Calculated properties

Within r2SCAN, Zr4AuCu (Cmmm, #65) is found to have a near-Fermi-level density of states (DOS, window half-width ≈ 0.2 eV) of 0.570 states/eV per atom, a Drude ħω_p (rms average over x, y and z) of 3.343 eV and a directionally averaged resistivity–mean free path product of 18.84 10⁻¹⁶ Ω m².
Within r2SCAN+rVV10, Ti2PdCoZn2In2 (P-4m2, #115) is found to have a near-Fermi-level density of states (DOS, window half-width ≈ 0.2 eV) of 0.334 states/eV per atom.
Within r2SCAN, MoPt4 (I4/m, #87) (+1% (001) biaxial strain) is found to have a near-Fermi-level density of states (DOS, window half-width ≈ 0.2 eV) of 0.874 states/eV per atom, a strain-induced change in total energy of 3.416 meV per atom and a mean in-plane normal stress in the tension-positive convention of 3.532 GPa.
Within PBEsol, ErFe2Si2 (I4/mmm, #139) (-1% (001) biaxial strain) (remark: doubtful) is found to have a near-Fermi-level density of states (DOS, window half-width ≈ 0.2 eV) of 2.109 states/eV per atom and a strain-induced change in total energy of -18.18 meV per atom.
infinite-layer SrCuO2 (P4/mmm, #123) (uniaxial strain ε = +2.25% along [100]) was studied in mBEEF, where its near-Fermi-level density of states (DOS, window half-width ≈ 0.2 eV) equals 0.182 states/eV per atom, its mean Fermi velocity ⟨v_F⟩ equals 6.702 10⁵ m/s, its strain-induced change in total energy equals 3.410 meV per atom and its uniaxial stress (tension positive) equals 4.181 GPa.
TiMoSSe3 (P3m1) was studied in LDA (VWN), where its near-Fermi-level density of states (DOS, window half-width ≈ 0.2 eV) equals 0.337 states/eV per atom.
La2InSn (P4/mmm, #123) was studied in r2SCAN, where its near-Fermi-level density of states (DOS, window half-width ≈ 0.2 eV) equals 0.746 states/eV per atom and its mean Fermi velocity ⟨v_F⟩ equals 3.356 10⁵ m/s.
Ta4Cr3 (I4/mmm, #139) was studied in MS-PBEl, where its near-Fermi-level density of states (DOS, window half-width ≈ 0.2 eV) equals 1.141 states/eV per atom.
Mg2Y3Al (P-3m1, #164) was studied in r2SCAN-L, where its near-Fermi-level density of states (DOS, window half-width ≈ 0.2 eV) equals 0.918 states/eV per atom.
In2TiH6 (C2/m, #12) was studied in rVV10, where its near-Fermi-level density of states (DOS, window half-width ≈ 0.2 eV) equals 0.324 states/eV per atom.
Within HSE06, YNiAuZn (R3m, #160) (+2.25% (0001) biaxial strain) is found to have a near-Fermi-level density of states (DOS, window half-width ≈ 0.2 eV) of 0.458 states/eV per atom, a mean Fermi velocity ⟨v_F⟩ of 6.633 10⁵ m/s, a strain-induced change in total energy of 8.520 meV per atom and a mean in-plane normal stress in the tension-positive convention of 3.267 GPa.
MgLa2 (Cmcm, #63) (-0.5% (001) biaxial strain) was studied in PBEsol, where its near-Fermi-level density of states (DOS, window half-width ≈ 0.2 eV) equals 1.088 states/eV per atom, its strain-induced change in total energy equals 0.278 meV per atom and its mean in-plane normal stress in the tension-positive convention equals -0.323 GPa.
Within LDA, Cd3In (Pm-3m, #221) is found to have a near-Fermi-level density of states (DOS, window half-width ≈ 0.2 eV) of 0.306 states/eV per atom and a mean Fermi velocity ⟨v_F⟩ of 14.09 10⁵ m/s.
Within r2SCAN, Y2Co2RhGe (C2/m, #12) is found to have a near-Fermi-level density of states (DOS, window half-width ≈ 0.2 eV) of 0.816 states/eV per atom.
Within AM05, AlCu (P6/mmm, #191) (uniaxial strain ε = +2.4% along [1-100]) is found to have a near-Fermi-level density of states (DOS, window half-width ≈ 0.2 eV) of 0.302 states/eV per atom and a uniaxial stress (tension positive) of 3.140 GPa.
Ba2RuZnO6 (Fm-3m, #225) (uniaxial strain ε = -1% along [111]) was studied in r2SCAN (remark: not the ground state), where its near-Fermi-level density of states (DOS, window half-width ≈ 0.2 eV) equals 0.502 states/eV per atom, its spin polarization near the Fermi level equals 100 %, its highest spin moment of any atom equals 1.187 Bohr magnetons, its strain-induced change in total energy equals 0.865 meV per atom and its uniaxial stress (tension positive) equals -2.140 GPa.
Within HSE06, TiPtAu2 (Cmcm, #63) is found to have a near-Fermi-level density of states (DOS, window half-width ≈ 0.2 eV) of 0.432 states/eV per atom.
IrB (Cmcm, #63) (fixed NiB cell) was studied in PBEsol, where its near-Fermi-level density of states (DOS, window half-width ≈ 0.2 eV) equals 0.277 states/eV per atom, its mean Fermi velocity ⟨v_F⟩ equals 6.117 10⁵ m/s, its Drude ħω_p (rms average over x, y and z) equals 6.329 eV and its directionally averaged resistivity–mean free path product equals 8.742 10⁻¹⁶ Ω m².
Within PBEsol, Ba2Al3Ge (P-6m2, #187) is found to have a near-Fermi-level density of states (DOS, window half-width ≈ 0.2 eV) of 0.752 states/eV per atom, an arithmetic mean of the Voigt and Reuss shear moduli of 27.35 GPa, a modulus of elasticity (Hill average) of 67.47 GPa, an elastic tensor component C11 of 85.16 GPa, an elastic tensor component C12 of 35.49 GPa and an elastic tensor component C13 of 20.35 GPa.
Within HSE06, SrAg5Zn (I-4m2) is found to have a near-Fermi-level density of states (DOS, window half-width ≈ 0.2 eV) of 0.374 states/eV per atom.
Within HSEsol, Rh2In2Sn (P-3m1) (+1.5% biaxial strain in the (0001) plane) is found to have a near-Fermi-level density of states (DOS, window half-width ≈ 0.2 eV) of 0.343 states/eV per atom, a strain-induced change in total energy of 7.025 meV per atom and a mean in-plane normal stress in the tension-positive convention of 3.924 GPa.
Sr2NiCuSb2 (P-6m2, #187) (-1.2% (0001) biaxial strain) was studied in HISS+SOC, where its near-Fermi-level density of states (DOS, window half-width ≈ 0.2 eV) equals 0.191 states/eV per atom, its strain-induced change in total energy equals 3.840 meV per atom and its mean in-plane normal stress in the tension-positive convention equals -2.041 GPa.
Within r2SCAN+SOC, Hf2Nb2In (I4/mmm) is found to have a near-Fermi-level density of states (DOS, window half-width ≈ 0.2 eV) of 0.843 states/eV per atom.
Within rVV10, V3IrPt2 (C2/m, #12) is found to have a near-Fermi-level density of states (DOS, window half-width ≈ 0.2 eV) of 0.757 states/eV per atom.